Simulation summary

At the B3LYP-D4/C-PCM level, the fifth intermediate in the aqueous oxidation of the Ge-Si bond of Ge(OH)2F-SiH3 (a cluster model of SiGe) by HO2⁻ (3 further explicit waters, etchant at 1 mol/L, multistep oxidation; at this point: with the bond broken and nothing in its place) shows an interatomic distance r(Ge-Si) for the bond to the departing group of 4.359 angstrom.
At the B3LYP-D4/C-PCM level, the second transition state in the aqueous oxidation of the Ge-Si bond of Ge(OH)3-SiH3 (a cluster model of SiGe) by peracetic acid (3 further explicit waters, etchant at 1 mol/L, multistep oxidation; at this point: H transfer) shows an interatomic distance r(Ge-Si) for the bond to the departing group of 2.444 angstrom and a modulus of the imaginary frequency ω_i of 653 cm⁻¹.
At the B3LYP-D4/C-PCM level, the third transition state in the aqueous oxidation of the Ge-Si bond of Ge(OH)2F-SiH3 (a cluster model of SiGe) by HO2⁻ (3 further explicit waters, etchant at 1 mol/L, multistep oxidation; at this point: Ge-Si breaks) shows an interatomic distance r(Ge-Si) for the bond to the departing group of 2.587 angstrom and a modulus of the imaginary frequency ω_i of 112 cm⁻¹.
According to B3LYP-D4/C-PCM, the second transition state in the aqueous oxidation of the Ge-Si bond of GeH2(OH)-SiH3 (a cluster model of SiGe) by HO2⁻ (3 further explicit waters, etchant at 1 mol/L, multistep oxidation; at this point: Ge-O forms, Ge-Si breaks and O-O breaks) has an interatomic distance r(Ge-Si) for the bond to the departing group of 2.596 angstrom, a modulus of the imaginary frequency ω_i of 312 cm⁻¹, an internuclear distance of the nascent Ge–O bond of 2.601 angstrom and an angle between the forming bond and the leaving-group bond of 39 °.
According to B3LYP-D4/C-PCM, the third transition state in the aqueous oxidation of the Ge-Si bond of GeH2(SiH3)-SiH3 (a cluster model of SiGe) by H2O2 with NH3 (3 further explicit waters, etchant at 1 mol/L, its parts already together, multistep oxidation; at this point: Ge-O forms, O-O breaks and 2 H transfers) (remark: the vibrations don't confirm a saddle) has an interatomic distance r(Ge-Si) for the bond to the departing group of 3.334 angstrom, a modulus of the imaginary frequency ω_i of 30 cm⁻¹, an internuclear distance of the nascent Ge–O bond of 3.269 angstrom and an angle between the forming bond and the leaving-group bond of 30 °.
At the B3LYP-D4/C-PCM level, the third intermediate in the aqueous cleavage of the Ge-Si bond of Ge(SiH3)F2-SiH3 (a cluster model of SiGe) by F⁻ (3 further explicit waters, etchant at 1 mol/L, associative path; at this point: with the bond broken and a new group on the center) shows an interatomic distance r(Ge-Si) for the bond to the departing group of 4.275 angstrom, a Ge–O bond distance (new bond) of 2.035 angstrom and a ∠(new ligand–central atom–leaving group) of 46 °.
According to B3LYP-D4/C-PCM, the first transition state in the aqueous oxidation of the Ge-Si bond of Ge(GeH3)2(OH)-SiH3 (a cluster model of SiGe) by HO2⁻ (3 further explicit waters, etchant at 1 mol/L, multistep oxidation; at this point: Si-O forms) has an interatomic distance r(Ge-Si) for the bond to the departing group of 2.402 angstrom and a modulus of the imaginary frequency ω_i of 32 cm⁻¹.
According to B3LYP-D4/C-PCM, the first intermediate in the aqueous oxidation of the Ge-Si bond of Ge(SiH3)2F-SiH3 (a cluster model of SiGe) by HO2⁻ (3 further explicit waters, etchant at 1 mol/L, multistep oxidation; at this point: with the bond whole) has an interatomic distance r(Ge-Si) for the bond to the departing group of 2.760 angstrom.
At the B3LYP-D4/C-PCM level, the first transition state in the aqueous oxidation of the Ge-Si bond of Ge(OH)2F-SiH3 (a cluster model of SiGe) by peracetic acid (3 further explicit waters, etchant at 1 mol/L, multistep oxidation; at this point: Ge-O forms and H transfer) shows an interatomic distance r(Ge-Si) for the bond to the departing group of 2.393 angstrom, a modulus of the imaginary frequency ω_i of 175 cm⁻¹, an internuclear distance of the nascent Ge–O bond of 2.457 angstrom and an angle between the forming bond and the leaving-group bond of 85 °.
At the B3LYP-D4/C-PCM level, the first intermediate in the aqueous cleavage of the Ge-Si bond of Ge(SiH3)(OH)2-SiH3 (a cluster model of SiGe) by F⁻ (no further explicit waters, etchant at 1 mol/L, associative path; at this point: adduct) shows an interatomic distance r(Ge-Si) for the bond to the departing group of 2.390 angstrom, a Ge–F bond distance (new bond) of 2.112 angstrom and a ∠(new ligand–central atom–leaving group) of 83 °.
According to B3LYP-D4/C-PCM, the intermediate species in Ge–Si bond rupture through attack of H2F3⁻ on Ge(SiH3)(OH)2-SiH3 (a molecular model of SiGe) in aqueous medium (3 further explicit waters, etchant at 1 mol/L, direct path with no adduct; at this point: with the bond broken and a new group on the center) has an interatomic distance r(Ge-Si) for the bond to the departing group of 4.590 angstrom, a Ge–F bond distance (new bond) of 1.792 angstrom and a ∠(new ligand–central atom–leaving group) of 88 °.
According to B3LYP-D4/C-PCM, the transition state in the aqueous oxidation of the Ge-Si bond of Ge(SiH3)(OH)2-SiH3 (a cluster model of SiGe) by Cl2 (3 further explicit waters, etchant at 1 mol/L, one-step oxidation; at this point: Ge-Cl forms, Si-Cl forms, Ge-Si breaks and Cl-Cl breaks) has an interatomic distance r(Ge-Si) for the bond to the departing group of 2.603 angstrom, a modulus of the imaginary frequency ω_i of 207 cm⁻¹, an internuclear distance of the nascent Ge–Cl bond of 2.918 angstrom and an angle between the forming bond and the leaving-group bond of 59 °.
According to B3LYP-D4/C-PCM, the second transition state in the aqueous cleavage of the Ge-Si bond of GeF3-SiH3 (a cluster model of SiGe) by water (3 further explicit waters, in pure water, associative path; at this point: Ge-Si breaks and 2 H transfers) has an interatomic distance r(Ge-Si) for the bond to the departing group of 2.639 angstrom and a modulus of the imaginary frequency ω_i of 1207 cm⁻¹.
At the B3LYP-D4/C-PCM level, the first intermediate in the aqueous oxidation of the Ge-Si bond of Ge(OSiH3)2(SiH3)-SiH3 (a cluster model of SiGe under its native oxide) by HO2⁻ (3 further explicit waters, etchant at 1 mol/L, multistep oxidation; at this point: with the bond whole) shows an interatomic distance r(Ge-Si) for the bond to the departing group of 2.799 angstrom.
According to B3LYP-D4/C-PCM, the second transition state (TS2) on the pathway in which HF2⁻ attacks Ge(SiH3)(OH)2-SiH3 (a cluster representing SiGe) in water and breaks its Ge–Si bond (no further explicit waters, etchant at 1 mol/L, associative path; at this point: Ge-Si breaks) has an interatomic distance r(Ge-Si) for the bond to the departing group of 3.766 angstrom and a modulus of the imaginary frequency ω_i of 39 cm⁻¹.
According to B3LYP-D4/C-PCM, the intermediate in the aqueous oxidation of the Ge-Si bond of Ge(SiH3)(OH)2-SiH3 (a cluster model of SiGe) by H2SO5 (3 further explicit waters, etchant at 1 mol/L, its parts already together, multistep oxidation; at this point: adduct) has an interatomic distance r(Ge-Si) for the bond to the departing group of 2.399 angstrom.
According to B3LYP-D4/C-PCM, the intermediate in the aqueous oxidation of the Ge-Si bond of GeH2(OH)-SiH3 (a cluster model of SiGe) by H2O2 (3 further explicit waters, etchant at 1 mol/L, multistep oxidation; at this point: with the bond whole) has an interatomic distance r(Ge-Si) for the bond to the departing group of 2.811 angstrom.
At the ωB97X-D3(BJ) level, the reaction GeH4(g) + SiH4(g) → GeH3SiH3(g) + H2(g) shows a Ge–Si internuclear separation for the new bond in the first-listed product of 2.36 angstrom, a BO_Mayer(Ge–Si) of the new bond in product 1 of 0.96, a Hirshfeld partial charge on the Ge atom of the first product of 0.17 e, a r(H-H) for the newly formed bond in product 2 of 0.76 angstrom and a Mayer bond index for the second product's new H-H bond of 1.00.
At the B3LYP-D4/C-PCM level, the TS1 structure on the aqueous-phase pathway for Ge–Si scission of GeH(SiH3)F-SiH3 (a molecular model of SiGe) by the OH⁻ anion (3 further explicit waters, etchant at 1 mol/L, associative path; at this point: Ge-O forms and 2 H transfers) shows an interatomic distance r(Ge-Si) for the bond to the departing group of 2.394 angstrom, a modulus of the imaginary frequency ω_i of 803 cm⁻¹, an internuclear distance of the nascent Ge–O bond of 2.512 angstrom and an angle between the forming bond and the leaving-group bond of 88 °.
According to B3LYP-D4/C-PCM, the initial intermediate in aqueous-phase Ge–Si bond breaking by OH⁻ in the GeH2(OH)–SiH3 cluster model of SiGe (3 further explicit waters, etchant at 1 mol/L, associative path; at this point: adduct) has an interatomic distance r(Ge-Si) for the bond to the departing group of 2.394 angstrom.
According to B3LYP-D4/C-PCM, the intermediate in the aqueous oxidation of the Ge-Si bond of GeH2(SiH3)-SiH3 (a cluster model of SiGe) by HO2⁻ (no further explicit waters, etchant at 1 mol/L, multistep oxidation; at this point: with the bond whole) has an interatomic distance r(Ge-Si) for the bond to the departing group of 2.611 angstrom.
According to B3LYP-D4/C-PCM, the first transition state for Ge-Si bond cleavage by F⁻ in the SiGe cluster model Ge(SiH3)(OH)2-SiH3 in water (2 further explicit waters, etchant at 1 mol/L, associative path; at this point: Ge-F forms) has an interatomic distance r(Ge-Si) for the bond to the departing group of 2.384 angstrom, a modulus of the imaginary frequency ω_i of 78 cm⁻¹, an internuclear distance of the nascent Ge–F bond of 2.425 angstrom and an angle between the forming bond and the leaving-group bond of 74 °.
According to B3LYP-D4/C-PCM, the initial intermediate in aqueous-phase Ge–Si bond breaking by HF2⁻ in the Ge(SiH3)(OH)2–SiH3 cluster model of SiGe (1 further explicit water, etchant at 1 mol/L, associative path; at this point: adduct) has an interatomic distance r(Ge-Si) for the bond to the departing group of 2.392 angstrom, a Ge–F bond distance (new bond) of 2.116 angstrom and a ∠(new ligand–central atom–leaving group) of 83 °.
According to B3LYP-D4/C-PCM, the second transition state in the aqueous oxidation of the Ge-Si bond of Ge(SiH3)(OH)2-SiH3 (a cluster model of SiGe) by H2O2 with HF (3 further explicit waters, etchant at 1 mol/L, its parts already together, multistep oxidation; at this point: Si-F forms and Ge-F breaks) has an interatomic distance r(Ge-Si) for the bond to the departing group of 2.382 angstrom and a modulus of the imaginary frequency ω_i of 91 cm⁻¹.